Computed values

r2SCAN + transition-state theory with r2SCAN vibrations predicts that NiSi (Pnma) (0.2 at.% excess Ni) (remark: this method missed its lab check on diffusion in compounds; a lower path may exist) has an Arrhenius activation energy of the c-axis mass-transport diffusion coefficient of complete formula units (not a tracer coefficient) at 300 °C of 2.49 eV, a log10 Dc of whole formula units (Dc in cm²/s, net transport along c, not tracer) at 100 °C of -33.7, a log10 Dc of whole formula units (Dc in cm²/s, net transport along c, not tracer) at 300 °C of -22.2, a log10 Dc of whole formula units (Dc in cm²/s, net transport along c, not tracer) at 400 °C of -18.9, a pre-exponential term of the formula-unit diffusion coefficient for net transport in the c direction (not a tracer diffusivity) of 0.5 cm²/s and an activation volume of the effective mass-transport diffusion coefficient of complete formula units, non-tracer, ∥ c of 0.44 atomic volumes. r2SCAN + transition-state theory with r2SCAN vibrations predicts that TiSi₂ (Fddd) (0.2 at.% excess Si, with a the shortest axis and c the longest) (remark: this method missed its lab check on diffusion in compounds; leaves out a mechanism that could be faster; a lower path may exist) has an Arrhenius activation energy of the c-axis mass-transport diffusion coefficient of complete formula units (not a tracer coefficient) at 300 °C of 4.30 eV, a log10 Dc of whole formula units (Dc in cm²/s, net transport along c, not tracer) at 100 °C of -59.6, a log10 Dc of whole formula units (Dc in cm²/s, net transport along c, not tracer) at 300 °C of -39.3, a log10 Dc of whole formula units (Dc in cm²/s, net transport along c, not tracer) at 400 °C of -33.7, a pre-exponential term of the formula-unit diffusion coefficient for net transport in the c direction (not a tracer diffusivity) of 0.03 cm²/s and an activation volume of the effective mass-transport diffusion coefficient of complete formula units, non-tracer, ∥ c of 1.31 atomic volumes. PBEsol + transition-state theory with r2SCAN vibrations predicts that Ni₅Al₃ (Cmmm) (stoichiometric crystal, with the a axis shorter than b) (remark: the same calculation in r2SCAN missed its lab check on diffusion in compounds; a lower path may exist) has an Arrhenius activation energy of the c-axis mass-transport diffusion coefficient of complete formula units (not a tracer coefficient) at 300 °C of 2.94 eV, a log10 Dc of whole formula units (Dc in cm²/s, net transport along c, not tracer) at 100 °C of -40.6, a log10 Dc of whole formula units (Dc in cm²/s, net transport along c, not tracer) at 300 °C of -26.8 and a log10 Dc of whole formula units (Dc in cm²/s, net transport along c, not tracer) at 400 °C of -22.9. PBEsol + transition-state theory with r2SCAN vibrations predicts that Ru₂Al₃ (I4/mmm) (stoichiometric crystal) (remark: the same calculation in r2SCAN missed its lab check on diffusion in compounds; a lower path may exist; uses lower magnetic states in which it wasn't relaxed) has an Arrhenius activation energy of the c-axis mass-transport diffusion coefficient of complete formula units (not a tracer coefficient) at 300 °C of 6.06 eV, a log10 Dc of whole formula units (Dc in cm²/s, net transport along c, not tracer) at 100 °C of -79.6, a log10 Dc of whole formula units (Dc in cm²/s, net transport along c, not tracer) at 300 °C of -51.2 and a log10 Dc of whole formula units (Dc in cm²/s, net transport along c, not tracer) at 400 °C of -43.2. r2SCAN + transition-state theory with r2SCAN vibrations predicts that ZrSi (Cmcm) (0.2 at.% excess Si) (remark: this method missed its lab check on diffusion in compounds; a lower path may exist) has an Arrhenius activation energy of the c-axis mass-transport diffusion coefficient of complete formula units (not a tracer coefficient) at 300 °C of 3.97 eV, a log10 Dc of whole formula units (Dc in cm²/s, net transport along c, not tracer) at 100 °C of -56.9, a log10 Dc of whole formula units (Dc in cm²/s, net transport along c, not tracer) at 300 °C of -38.1, a log10 Dc of whole formula units (Dc in cm²/s, net transport along c, not tracer) at 400 °C of -32.9, a pre-exponential term of the formula-unit diffusion coefficient for net transport in the c direction (not a tracer diffusivity) of 0.0006 cm²/s and an activation volume of the effective mass-transport diffusion coefficient of complete formula units, non-tracer, ∥ c of 1.19 atomic volumes. PBEsol + transition-state theory with r2SCAN vibrations predicts that HfSi₂ (Cmcm) (0.2 at.% excess Hf) (remark: the same calculation in r2SCAN missed its lab check on diffusion in compounds; a lower path may exist) has an Ea of the formula-unit net-transport diffusivity (not tracer) at 300 °C, ∥ a of 2.15 eV, a common logarithm of the a-axis net-transport diffusivity (not the tracer value) of whole formula units in cm²/s at 100 °C of -35.1, a common logarithm of the a-axis net-transport diffusivity (not the tracer value) of whole formula units in cm²/s at 300 °C of -25.0 and a common logarithm of the a-axis net-transport diffusivity (not the tracer value) of whole formula units in cm²/s at 400 °C of -22.2. RPBE + transition-state theory with r2SCAN vibrations gives IrSi (Pnma) (stoichiometric crystal) (remark: the same calculation in r2SCAN missed its lab check on diffusion in compounds; the perfect crystal would probably distort at 0 K; a lower path may exist; the crystal distorts easily, so it may depend on the cell; may not be converged with the cell's size) an Ea of the formula-unit net-transport diffusivity (not tracer) at 300 °C, ∥ a of 3.80 eV, a common logarithm of the a-axis net-transport diffusivity (not the tracer value) of whole formula units in cm²/s at 100 °C of -53.6, a common logarithm of the a-axis net-transport diffusivity (not the tracer value) of whole formula units in cm²/s at 300 °C of -35.7 and a common logarithm of the a-axis net-transport diffusivity (not the tracer value) of whole formula units in cm²/s at 400 °C of -30.8. PBEsol + transition-state theory with r2SCAN vibrations gives W₅Si₃ (I4/mcm) (0.2 at.% excess Si) (remark: the same calculation in r2SCAN missed its lab check on diffusion in compounds; leaves out a mechanism that could be faster; a lower path may exist) an Arrhenius activation energy of the c-axis mass-transport diffusion coefficient of complete formula units (not a tracer coefficient) at 300 °C of 2.82 eV, a log10 Dc of whole formula units (Dc in cm²/s, net transport along c, not tracer) at 100 °C of -41.0, a log10 Dc of whole formula units (Dc in cm²/s, net transport along c, not tracer) at 300 °C of -27.7 and a log10 Dc of whole formula units (Dc in cm²/s, net transport along c, not tracer) at 400 °C of -24.1. r2SCAN + transition-state theory with r2SCAN vibrations gives LaSi₂ (I4₁/amd) (stoichiometric crystal) (remark: this method missed its lab check on diffusion in compounds; leaves out a mechanism that could be faster; a lower path may exist) an Arrhenius activation energy of the c-axis mass-transport diffusion coefficient of complete formula units (not a tracer coefficient) at 300 °C of 3.35 eV, a log10 Dc of whole formula units (Dc in cm²/s, net transport along c, not tracer) at 100 °C of -45.3, a log10 Dc of whole formula units (Dc in cm²/s, net transport along c, not tracer) at 300 °C of -29.5, a log10 Dc of whole formula units (Dc in cm²/s, net transport along c, not tracer) at 400 °C of -25.1, a pre-exponential term of the formula-unit diffusion coefficient for net transport in the c direction (not a tracer diffusivity) of 1 cm²/s and an activation volume of the effective mass-transport diffusion coefficient of complete formula units, non-tracer, ∥ c of 1.87 atomic volumes. RPBE + transition-state theory with r2SCAN vibrations gives TiSi (Pnma) (0.2 at.% excess Si) (remark: the same calculation in r2SCAN missed its lab check on diffusion in compounds; leaves out a mechanism that could be faster; a lower path may exist) an Ea of the formula-unit net-transport diffusivity (not tracer) at 300 °C, ∥ b of 3.31 eV, a log10 Db of whole formula units (Db in cm²/s, net transport along b, not tracer) at 100 °C of -47.8, a log10 Db of whole formula units (Db in cm²/s, net transport along b, not tracer) at 300 °C of -32.2 and a log10 Db of whole formula units (Db in cm²/s, net transport along b, not tracer) at 400 °C of -27.9. r2SCAN + transition-state theory with r2SCAN vibrations gives CoSi (P2₁3) (0.2 at.% excess Co) (remark: this method missed its lab check on diffusion in compounds; a lower path may exist) an Arrhenius activation energy of the mass-transport diffusion coefficient of complete formula units (not a tracer coefficient) at 300 °C of 1.75 eV, a log10[Df.u. (cm² s⁻¹)] for net mass transport of complete formula units, not tracer diffusion, at 100 °C of -28.8, a log10[Df.u. (cm² s⁻¹)] for net mass transport of complete formula units, not tracer diffusion, at 300 °C of -20.4, a log10[Df.u. (cm² s⁻¹)] for net mass transport of complete formula units, not tracer diffusion, at 400 °C of -18.1, a D0(formula unit), net transport, not tracer of 9e-06 cm²/s and a formula-unit diffusion activation volume for net mass transport, not tracer diffusion of 1.14 atomic volumes. RPBE + transition-state theory with r2SCAN vibrations gives CuAl (C2/m) (stoichiometric crystal, cell with β = 125°) (remark: the same calculation in r2SCAN missed its lab check on diffusion in compounds; leaves out a mechanism that could be faster; a lower path may exist) an Arrhenius activation energy of the c-axis mass-transport diffusion coefficient of complete formula units (not a tracer coefficient) at 300 °C of 1.69 eV, a log10 Dc of whole formula units (Dc in cm²/s, net transport along c, not tracer) at 100 °C of -22.9, a log10 Dc of whole formula units (Dc in cm²/s, net transport along c, not tracer) at 300 °C of -15.0 and a log10 Dc of whole formula units (Dc in cm²/s, net transport along c, not tracer) at 400 °C of -12.8. r2SCAN + transition-state theory with r2SCAN vibrations predicts that Al8Mo3 (C2/m) (stoichiometric crystal, cell with β = 101°) (remark: this method missed its lab check on diffusion in compounds; a lower path may exist) has an Ea of the formula-unit net-transport diffusivity (not tracer) at 300 °C, ∥ a of 5.28 eV, a common logarithm of the a-axis net-transport diffusivity (not the tracer value) of whole formula units in cm²/s at 100 °C of -69.8, a common logarithm of the a-axis net-transport diffusivity (not the tracer value) of whole formula units in cm²/s at 300 °C of -45.0, a common logarithm of the a-axis net-transport diffusivity (not the tracer value) of whole formula units in cm²/s at 400 °C of -38.1, a pre-exponential D0 of the net-transport diffusivity of entire formula units in the a direction (not a tracer diffusivity) of 30 cm²/s and an activation volume for net-transport (non-tracer) diffusion of whole formula units along the a axis of 1.48 atomic volumes. RPBE + transition-state theory with r2SCAN vibrations gives NbSi₂ (P6₂22) (0.2 at.% excess Nb) (remark: the same calculation in r2SCAN missed its lab check on diffusion in compounds; a lower path may exist) an Arrhenius activation energy of the c-axis mass-transport diffusion coefficient of complete formula units (not a tracer coefficient) at 300 °C of 1.96 eV, a log10 Dc of whole formula units (Dc in cm²/s, net transport along c, not tracer) at 100 °C of -29.3, a log10 Dc of whole formula units (Dc in cm²/s, net transport along c, not tracer) at 300 °C of -20.0 and a log10 Dc of whole formula units (Dc in cm²/s, net transport along c, not tracer) at 400 °C of -17.5. RPBE + transition-state theory with r2SCAN vibrations predicts that ZrAl (Cmcm) (0.2 at.% excess Al) (remark: the same calculation in r2SCAN missed its lab check on diffusion in compounds; a lower path may exist) has an Ea of the formula-unit net-transport diffusivity (not tracer) at 300 °C, ∥ a of 3.52 eV, a common logarithm of the a-axis net-transport diffusivity (not the tracer value) of whole formula units in cm²/s at 100 °C of -49.8, a common logarithm of the a-axis net-transport diffusivity (not the tracer value) of whole formula units in cm²/s at 300 °C of -33.3 and a common logarithm of the a-axis net-transport diffusivity (not the tracer value) of whole formula units in cm²/s at 400 °C of -28.7. r2SCAN + transition-state theory with r2SCAN vibrations predicts that PtAl₂ (Fm3̄m) (stoichiometric crystal) (remark: this method missed its lab check on diffusion in compounds; a lower path may exist) has an Arrhenius activation energy of the mass-transport diffusion coefficient of complete formula units (not a tracer coefficient) at 300 °C of 3.08 eV, a log10[Df.u. (cm² s⁻¹)] for net mass transport of complete formula units, not tracer diffusion, at 100 °C of -42.8, a log10[Df.u. (cm² s⁻¹)] for net mass transport of complete formula units, not tracer diffusion, at 300 °C of -28.2, a log10[Df.u. (cm² s⁻¹)] for net mass transport of complete formula units, not tracer diffusion, at 400 °C of -24.2, a D0(formula unit), net transport, not tracer of 0.07 cm²/s and a formula-unit diffusion activation volume for net mass transport, not tracer diffusion of -0.23 atomic volumes. PBEsol + transition-state theory with r2SCAN vibrations gives YSi (Cmcm) (stoichiometric crystal) (remark: the same calculation in r2SCAN missed its lab check on diffusion in compounds; a lower path may exist) an Ea of the formula-unit net-transport diffusivity (not tracer) at 300 °C, ∥ a of 4.42 eV, a common logarithm of the a-axis net-transport diffusivity (not the tracer value) of whole formula units in cm²/s at 100 °C of -60.1, a common logarithm of the a-axis net-transport diffusivity (not the tracer value) of whole formula units in cm²/s at 300 °C of -39.2 and a common logarithm of the a-axis net-transport diffusivity (not the tracer value) of whole formula units in cm²/s at 400 °C of -33.4. RPBE + transition-state theory with r2SCAN vibrations gives Ru₂Si (Pnma) (0.2 at.% excess Ru) (remark: the same calculation in r2SCAN missed its lab check on diffusion in compounds; a lower path may exist) an Ea of the formula-unit net-transport diffusivity (not tracer) at 300 °C, ∥ b of 3.33 eV, a log10 Db of whole formula units (Db in cm²/s, net transport along b, not tracer) at 100 °C of -46.0, a log10 Db of whole formula units (Db in cm²/s, net transport along b, not tracer) at 300 °C of -30.3 and a log10 Db of whole formula units (Db in cm²/s, net transport along b, not tracer) at 400 °C of -26.0. RPBE + transition-state theory with r2SCAN vibrations predicts that AuAl (P2₁/m) (stoichiometric crystal, cell with β = 92°) (remark: the same calculation in r2SCAN missed its lab check on diffusion in compounds; a lower path may exist) has a Arrhenius activation energy at 300 °C of the net-transport (not tracer) diffusivity of whole formula units (across (001)) of 1.76 eV, a log10 of the net-transport (not tracer) diffusivity of whole formula units in cm²/s at 100 °C (across (001)) of -24.1, a log10 of the net-transport (not tracer) diffusivity of whole formula units in cm²/s at 300 °C (across (001)) of -15.8 and a log10 of the net-transport (not tracer) diffusivity of whole formula units in cm²/s at 400 °C (across (001)) of -13.5. PBEsol + transition-state theory with r2SCAN vibrations predicts that Al₂Y (Fd3̄m) (0.2 at.% excess Y) (remark: the same calculation in r2SCAN missed its lab check on diffusion in compounds; a lower path may exist) has an Arrhenius activation energy of the mass-transport diffusion coefficient of complete formula units (not a tracer coefficient) at 300 °C of 1.95 eV, a log10[Df.u. (cm² s⁻¹)] for net mass transport of complete formula units, not tracer diffusion, at 100 °C of -30.7, a log10[Df.u. (cm² s⁻¹)] for net mass transport of complete formula units, not tracer diffusion, at 300 °C of -21.5 and a log10[Df.u. (cm² s⁻¹)] for net mass transport of complete formula units, not tracer diffusion, at 400 °C of -19.0. RPBE + transition-state theory with r2SCAN vibrations predicts that RuAl (Pm3̄m) (stoichiometric crystal) (remark: the same calculation in r2SCAN missed its lab check on diffusion in compounds; uses lower magnetic states in which it wasn't relaxed; a lower path may exist) has an Arrhenius activation energy of the mass-transport diffusion coefficient of complete formula units (not a tracer coefficient) at 300 °C of 4.51 eV, a log10[Df.u. (cm² s⁻¹)] for net mass transport of complete formula units, not tracer diffusion, at 100 °C of -60.9, a log10[Df.u. (cm² s⁻¹)] for net mass transport of complete formula units, not tracer diffusion, at 300 °C of -39.7 and a log10[Df.u. (cm² s⁻¹)] for net mass transport of complete formula units, not tracer diffusion, at 400 °C of -33.8. RPBE + transition-state theory with r2SCAN vibrations gives ScSi (Cmcm) (0.2 at.% excess Si) (remark: the same calculation in r2SCAN missed its lab check on diffusion in compounds; a lower path may exist) an Ea of the formula-unit net-transport diffusivity (not tracer) at 300 °C, ∥ a of 2.71 eV, a common logarithm of the a-axis net-transport diffusivity (not the tracer value) of whole formula units in cm²/s at 100 °C of -39.8, a common logarithm of the a-axis net-transport diffusivity (not the tracer value) of whole formula units in cm²/s at 300 °C of -27.1 and a common logarithm of the a-axis net-transport diffusivity (not the tracer value) of whole formula units in cm²/s at 400 °C of -23.5. r2SCAN + transition-state theory with r2SCAN vibrations predicts that Zr₃Al (Pm3̄m) (stoichiometric crystal) (remark: this method missed its lab check on diffusion in compounds; leaves out a mechanism that could be faster; a lower path may exist) has an Arrhenius activation energy of the mass-transport diffusion coefficient of complete formula units (not a tracer coefficient) at 300 °C of 3.94 eV, a log10[Df.u. (cm² s⁻¹)] for net mass transport of complete formula units, not tracer diffusion, at 100 °C of -51.4, a log10[Df.u. (cm² s⁻¹)] for net mass transport of complete formula units, not tracer diffusion, at 300 °C of -32.8, a log10[Df.u. (cm² s⁻¹)] for net mass transport of complete formula units, not tracer diffusion, at 400 °C of -27.6, a D0(formula unit), net transport, not tracer of 80 cm²/s and a formula-unit diffusion activation volume for net mass transport, not tracer diffusion of 0.64 atomic volumes. r2SCAN + transition-state theory with r2SCAN vibrations gives Al₅Mo (R3̄c) (0.2 at.% excess Mo) (remark: this method missed its lab check on diffusion in compounds; a lower path may exist) an Arrhenius activation energy of the c-axis mass-transport diffusion coefficient of complete formula units (not a tracer coefficient) at 300 °C of 2.69 eV, a log10 Dc of whole formula units (Dc in cm²/s, net transport along c, not tracer) at 100 °C of -39.0, a log10 Dc of whole formula units (Dc in cm²/s, net transport along c, not tracer) at 300 °C of -26.3, a log10 Dc of whole formula units (Dc in cm²/s, net transport along c, not tracer) at 400 °C of -22.8, a pre-exponential term of the formula-unit diffusion coefficient for net transport in the c direction (not a tracer diffusivity) of 0.002 cm²/s and an activation volume of the effective mass-transport diffusion coefficient of complete formula units, non-tracer, ∥ c of 0.71 atomic volumes. RPBE + transition-state theory with r2SCAN vibrations predicts that Zr₂Si (I4/mcm) (0.2 at.% excess Zr) (remark: the same calculation in r2SCAN missed its lab check on diffusion in compounds; a lower path may exist) has an Arrhenius activation energy of the basal-plane mass-transport diffusion coefficient of complete formula units (not a tracer coefficient) at 300 °C of 5.26 eV, a log10 D of whole formula units (D in cm²/s, net transport, not tracer) at 100 °C, perpendicular to the c axis of -71.4, a log10 D of whole formula units (D in cm²/s, net transport, not tracer) at 300 °C, perpendicular to the c axis of -46.5 and a log10 D of whole formula units (D in cm²/s, net transport, not tracer) at 400 °C, perpendicular to the c axis of -39.7. RPBE + transition-state theory with r2SCAN vibrations gives Pt2Si (I4/mmm) (0.2 at.% excess Pt) (remark: the same calculation in r2SCAN missed its lab check on diffusion in compounds; a lower path may exist) an Arrhenius activation energy of the basal-plane mass-transport diffusion coefficient of complete formula units (not a tracer coefficient) at 300 °C of 2.51 eV, a log10 D of whole formula units (D in cm²/s, net transport, not tracer) at 100 °C, perpendicular to the c axis of -36.4, a log10 D of whole formula units (D in cm²/s, net transport, not tracer) at 300 °C, perpendicular to the c axis of -24.4 and a log10 D of whole formula units (D in cm²/s, net transport, not tracer) at 400 °C, perpendicular to the c axis of -21.1. PBEsol + transition-state theory with r2SCAN vibrations gives Al₃V (I4/mmm) (0.2 at.% excess Al, D022 structure) (remark: the same calculation in r2SCAN missed its lab check on diffusion in compounds; a lower path may exist) an Arrhenius activation energy of the basal-plane mass-transport diffusion coefficient of complete formula units (not a tracer coefficient) at 300 °C of 3.70 eV, a log10 D of whole formula units (D in cm²/s, net transport, not tracer) at 100 °C, perpendicular to the c axis of -51.2, a log10 D of whole formula units (D in cm²/s, net transport, not tracer) at 300 °C, perpendicular to the c axis of -33.7 and a log10 D of whole formula units (D in cm²/s, net transport, not tracer) at 400 °C, perpendicular to the c axis of -28.9. RPBE + transition-state theory with r2SCAN vibrations gives Al₃Ni (Pnma) (stoichiometric crystal) (remark: the same calculation in r2SCAN missed its lab check on diffusion in compounds; leaves out a mechanism that could be faster; a lower path may exist) an Ea of the formula-unit net-transport diffusivity (not tracer) at 300 °C, ∥ b of 1.86 eV, a log10 Db of whole formula units (Db in cm²/s, net transport along b, not tracer) at 100 °C of -26.4, a log10 Db of whole formula units (Db in cm²/s, net transport along b, not tracer) at 300 °C of -17.6 and a log10 Db of whole formula units (Db in cm²/s, net transport along b, not tracer) at 400 °C of -15.2. r2SCAN + transition-state theory with r2SCAN vibrations predicts that Ni2Al3 (P-3m1) (0.2 at.% excess Ni) (remark: this method missed its lab check on diffusion in compounds; leaves out a mechanism that could be faster; a lower path may exist) has an Arrhenius activation energy of the basal-plane mass-transport diffusion coefficient of complete formula units (not a tracer coefficient) at 300 °C of 3.36 eV, a log10 D of whole formula units (D in cm²/s, net transport, not tracer) at 100 °C, perpendicular to the c axis of -47.5, a log10 D of whole formula units (D in cm²/s, net transport, not tracer) at 300 °C, perpendicular to the c axis of -31.7, a log10 D of whole formula units (D in cm²/s, net transport, not tracer) at 400 °C, perpendicular to the c axis of -27.3, a basal-plane Arrhenius prefactor of the formula-unit diffusivity for net mass transport, non-tracer of 0.007 cm²/s and a basal-plane activation volume for net diffusive transport of whole formula units (not tracer diffusion) of 1.39 atomic volumes. RPBE + transition-state theory with r2SCAN vibrations gives Al₃Li (Pm3̄m) (0.2 at.% excess Li) (remark: the same calculation in r2SCAN missed its lab check on diffusion in compounds; a lower path may exist) an Arrhenius activation energy of the mass-transport diffusion coefficient of complete formula units (not a tracer coefficient) at 300 °C of 1.63 eV, a log10[Df.u. (cm² s⁻¹)] for net mass transport of complete formula units, not tracer diffusion, at 100 °C of -22.3, a log10[Df.u. (cm² s⁻¹)] for net mass transport of complete formula units, not tracer diffusion, at 300 °C of -14.9 and a log10[Df.u. (cm² s⁻¹)] for net mass transport of complete formula units, not tracer diffusion, at 400 °C of -12.7. r2SCAN + transition-state theory with r2SCAN vibrations predicts that NiAl (Pm-3m) (0.2 at.% excess Al) (remark: this method missed its lab check on diffusion in compounds; a lower path may exist) has an Arrhenius activation energy of the mass-transport diffusion coefficient of complete formula units (not a tracer coefficient) at 300 °C of 3.44 eV, a log10[Df.u. (cm² s⁻¹)] for net mass transport of complete formula units, not tracer diffusion, at 100 °C of -47.4, a log10[Df.u. (cm² s⁻¹)] for net mass transport of complete formula units, not tracer diffusion, at 300 °C of -31.3, a log10[Df.u. (cm² s⁻¹)] for net mass transport of complete formula units, not tracer diffusion, at 400 °C of -26.8, a D0(formula unit), net transport, not tracer of 0.08 cm²/s and a formula-unit diffusion activation volume for net mass transport, not tracer diffusion of 1.35 atomic volumes. RPBE + transition-state theory with r2SCAN vibrations gives Mo₅Si₃ (I4/mcm) (0.2 at.% excess Mo) (remark: the same calculation in r2SCAN missed its lab check on diffusion in compounds; a lower path may exist) an Arrhenius activation energy of the basal-plane mass-transport diffusion coefficient of complete formula units (not a tracer coefficient) at 300 °C of 4.86 eV, a log10 D of whole formula units (D in cm²/s, net transport, not tracer) at 100 °C, perpendicular to the c axis of -65.9, a log10 D of whole formula units (D in cm²/s, net transport, not tracer) at 300 °C, perpendicular to the c axis of -43.0 and a log10 D of whole formula units (D in cm²/s, net transport, not tracer) at 400 °C, perpendicular to the c axis of -36.6.